Calculated properties

Compound; Symmetry; Case; Functional; Near-Fermi-level density of states (DOS, window half-width ≈ 0.4 eV) [states/eV per atom]; Spin polarization near the Fermi level [%]; Cell spin magnetic moment [μ_B]; Maximum local spin moment [μ_B]
FeMo4Ta5; P4/mmm, No. 123; neutral vacancy on the molybdenum sublattice (V_Mo) (8-fold site), cell size N_atoms = 40; SOGGA; 0.773; 6.39; 2.517; 1.067